Simulation summary

Formula	Case	Theory	Remark	Result
an isolated pair of neutral Ne and Ge atoms	lowest electronic state found, relative to the separate atoms	scalar-relativistic CCSD(T)	not checked against measurements	interaction energy (0.45 Å apart) 876.7 eV; interaction energy (0.5 Å apart) 645.4 eV; interaction energy (0.6 Å apart) 373.4 eV; interaction energy (0.8 Å apart) 138.5 eV; interaction energy (0.9 Å apart) 82.48 eV; interaction energy (1 Å apart) 49.40 eV
isolated neutral Ne–Pd diatomic system	lowest electronic state found, relative to the separate atoms	scalar-relativistic LDA	not checked against measurements	interaction energy (0.5 Å apart) 903.3 eV; interaction energy (0.6 Å apart) 498.0 eV; interaction energy (0.7 Å apart) 290.6 eV; interaction energy (0.8 Å apart) 177.6 eV; interaction energy (0.9 Å apart) 111.4 eV; interaction energy (1 Å apart) 70.11 eV
isolated neutral Kr–In diatomic system	lowest electronic state found, relative to the separate atoms	scalar-relativistic ωB97M-V	not checked against measurements	interaction energy (2.2 Å apart) 2.842 eV; interaction energy (2.4 Å apart) 1.458 eV; interaction energy (2.6 Å apart) 0.731 eV; interaction energy (2.8 Å apart) 0.346 eV; interaction energy (3 Å apart) 0.144 eV; interaction energy (3.25 Å apart) 0.026 eV
isolated neutral C–Ar diatomic system	lowest electronic state found, relative to the separate atoms	scalar-relativistic MP2	not checked against measurements	interaction energy (0.1 Å apart) 8155.2 eV; interaction energy (0.125 Å apart) 5742.2 eV; interaction energy (0.15 Å apart) 4260.0 eV; interaction energy (0.2 Å apart) 2575.2 eV; interaction energy (0.25 Å apart) 1657.1 eV; interaction energy (0.3 Å apart) 1107.3 eV
isolated neutral Mo–Lu diatomic system	lowest electronic state found, relative to the separate atoms	scalar-relativistic Hartree-Fock	not checked against measurements	interaction energy (0.8 Å apart) 589.9 eV; interaction energy (0.9 Å apart) 354.3 eV; interaction energy (1 Å apart) 215.5 eV; interaction energy (1.1 Å apart) 134.1 eV; interaction energy (1.2 Å apart) 85.49 eV; interaction energy (1.3 Å apart) 55.54 eV
isolated neutral Li–Ne diatomic system	lowest electronic state found, relative to the separate atoms	scalar-relativistic CCSD(T)	not checked against measurements	interaction energy (0.25 Å apart) 483.2 eV; interaction energy (0.3 Å apart) 326.1 eV; interaction energy (0.35 Å apart) 232.7 eV; interaction energy (0.4 Å apart) 174.9 eV; interaction energy (0.45 Å apart) 137.8 eV; interaction energy (0.5 Å apart) 111.9 eV
an isolated pair of neutral Si and Ni atoms	lowest electronic state found, relative to the separate atoms	scalar-relativistic LDA	not checked against measurements	interaction energy (1.8 Å apart) -4.461 eV
isolated neutral Zr–Lu diatomic system	lowest electronic state found, relative to the separate atoms	scalar-relativistic ωB97M-V	not checked against measurements	interaction energy (0.8 Å apart) 573.3 eV; interaction energy (0.9 Å apart) 349.3 eV; interaction energy (1 Å apart) 215.4 eV; interaction energy (1.1 Å apart) 135.0 eV; interaction energy (1.2 Å apart) 86.09 eV; interaction energy (1.3 Å apart) 55.40 eV
isolated neutral P–Mo diatomic system	lowest electronic state found, relative to the separate atoms	scalar-relativistic ωB97M-V	not checked against measurements	interaction energy (1.8 Å apart) -1.340 eV; interaction energy (2 Å apart) -2.759 eV
an isolated pair of neutral Cr and As atoms	lowest electronic state found, relative to the separate atoms	scalar-relativistic CCSD(T)	not checked against measurements	interaction energy (0.4 Å apart) 2610.2 eV; interaction energy (0.45 Å apart) 1807.1 eV; interaction energy (0.5 Å apart) 1287.5 eV; interaction energy (0.6 Å apart) 711.8 eV; interaction energy (0.7 Å apart) 429.1 eV; interaction energy (0.8 Å apart) 268.3 eV
isolated neutral S–Ir diatomic system	lowest electronic state found, relative to the separate atoms	scalar-relativistic MP2	not checked against measurements	interaction energy (0.45 Å apart) 2372.5 eV; interaction energy (0.5 Å apart) 1708.1 eV; interaction energy (0.6 Å apart) 944.1 eV; interaction energy (0.7 Å apart) 557.6 eV; interaction energy (0.8 Å apart) 338.3 eV; interaction energy (0.9 Å apart) 205.4 eV
isolated neutral Rb–Lu diatomic system	lowest electronic state found, relative to the separate atoms	scalar-relativistic r²SCAN	not checked against measurements	interaction energy (2.4 Å apart) 1.641 eV; interaction energy (2.6 Å apart) 0.790 eV; interaction energy (2.8 Å apart) 0.302 eV; interaction energy (3 Å apart) 0.031 eV; interaction energy (3.25 Å apart) -0.109 eV